Calculations on neutral O in an interstitial position in Hf4SnC2Bi in P-6m2 (32-atom cell) with PBEsol yield a density of states within about 0.4 eV of the Fermi level of 0.363 states/eV per atom. With r2SCAN+SOC, we obtain for a (110)-oriented surface of AgAl8 in I4/mmm (12.1 Å film) a surface energy of 1.07 J/m². With PET-OMAD-S (machine-learned potential), we obtain for neutral Zn on the Te site (site 2 of 5) in Zn6SeTe5 in Pm (24-atom cell, from the pure elements) a formation energy of 3.27 eV. With r2SCAN+SOC, we obtain for a substitutional Hg impurity at the Al site in TiNbMoAl in P4mm (1 in 8) a density of states within about 0.4 eV of the Fermi level of 0.553 states/eV per atom. Calculations on MgZr5In6 in P-1 with MVS yield a density of states within about 0.4 eV of the Fermi level of 0.546 states/eV per atom. With rVV10, we obtain for a sheet of AsP3 in Cm (4 layers) (remark: doubtful) an electron affinity of 5.24 eV. With BLYP, we obtain for a substitutional Bi impurity at the Si site in nickel monosilicide in Pmmn (1 in 16) (remark: doubtful: it includes the strain energy of another functional's geometry) a substitution energy of 3.08 eV. With PBEsol, we obtain for a (100)-oriented surface of V7Co in I4/mmm (6.2 Å film) a calculated band gap of 0.00 eV. With r2SCAN, we obtain for a (010)-oriented surface of Cs4RhO4 in C2/m (9.9 Å film) an electron affinity of 2.81 eV. With r2SCAN, we obtain for a (100)-oriented surface of ZrPd5Ag2 in I4/mmm (10.1 Å film) a work function of 4.48 eV. With LDA, we obtain for a (001)-oriented surface of ScAsSe in Pnma (9.0 Å film) an electron affinity of 4.74 eV. With mTASK, we obtain for a (111)-oriented surface of CaF2-type uranium dinitride (15.1 Å film) a calculated band gap of 1.14 eV. Calculations on La4GeP2 in Cmcm with HSE06 (remark: doubtful: it includes the strain energy of another functional's geometry) yield a formation energy of -1.33 eV per atom. With MS1, we obtain for a neutral Se-site vacancy (site 1 of 3) in Cd5ZnS3Se3 in R3 (24-atom cell) a calculated widest gap near the Fermi level of 1.410 eV and a calculated gap between filled and empty levels of 1.410 eV. With LDA, we obtain for a (100) film of MoAlSb (about 9 Å thick, with Ga for the outermost Al) a density of states within about 0.2 eV of the Fermi level of 0.753 states/eV per atom. Calculations on the (100) surface of Rh2Ge in Pnma (8.1 Å film) with r2SCAN+SOC yield a work function of 4.53 eV. With r2SCAN, we obtain for a (110)-oriented surface of RhPtGe in F-43m (6.1 Å film) a surface energy of 1.72 J/m². Calculations on a (100) film of YRh2Ga2 (about 8 Å thick (on the ordered crystal's own axes), with Zn for the outermost Ga) with PBEsol yield a work function of 4.20 eV. With PBEsol, we obtain for V5Te4 in I4/m a net magnetic moment of 0.04 μB per atom. With r2SCAN+rVV10, we obtain for Ga substituting for Hg in HgGeTe in P3m1 (16.7% Ga) a lattice constant a of 4.102 Å, a lattice constant c of 5.373 Å, a mean distance from the doped site to its 6 nearest neighbours of 2.944 Å and a change in volume per atom of -3.415 %. Calculations on the (110) surface of ZrCu2Zn in Fm-3m (10.8 Å film) with PET-MAD-S 1.6 (machine-learned potential) yield a surface energy of 1.79 J/m². Calculations on the (010) surface of RuIrO4 in Cmmm (12.6 Å film) with PBEsol yield a surface energy of 1.51 J/m². Calculations on TaNb2Mo3 in Amm2 with HSE12s yield a calculated band gap of 0.00 eV. Calculations on a (001)-oriented surface of MgAgF4 in P2_1/c (10.8 Å film) with PBEsol yield a calculated band gap of 0.00 eV. With r2SCAN+SOC, we obtain for a neutral As vacancy (site 2 of 4) in Ta3MoAs4P4 in Cm (36-atom cell, from the pure elements) (remark: doubtful: it includes the strain energy of another functional's geometry) a formation energy of 1.38 eV. With r2SCAN+rVV10, we obtain for a (110)-oriented surface of CoAg2Al2 in I4mm (14.6 Å film) a density of states within about 0.2 eV of the Fermi level of 0.397 states/eV per atom, a spin polarisation near the Fermi level of -13.18 % and a largest spin moment on one atom of 1.681 μB. Calculations on a neutral I-site vacancy (site 1 of 3) in La6Ge3I5 in P-1 (28-atom cell) with r2SCAN yield a density of states within about 0.4 eV of the Fermi level of 0.362 states/eV per atom. Calculations on a (11-20)-oriented surface of KNaTeBr6 in P312 (14.7 Å film) with LDA (remark: doubtful: it includes the strain energy of another functional's geometry) yield a surface energy of 0.34 J/m². Calculations on neutral Au on the Pd site in Pd6AuIn8 in R-3 (30-atom cell, from the pure elements) with r2SCAN+SOC (remark: doubtful: it includes the strain energy of another functional's geometry) yield a formation energy of 0.54 eV. With PBEsol, we obtain for a neutral Zn vacancy in Ti2Rh9Zn in P4/mmm (48-atom cell) a density of states within about 0.4 eV of the Fermi level of 0.942 states/eV per atom. With PBEsol+DMFT, we obtain for Ti2Ta2N3 in Fmmm a largest lasting moment of a d shell in the paramagnet of 0.098 μB, a largest instantaneous moment of a d shell of 1.468 μB and a mass enhancement of the quasiparticles of 1.107. Calculations on a substitutional Cu impurity at the Zn site in cubic zinc peroxide (1 in 16) with r2SCAN yield a substitution energy of 2.11 eV.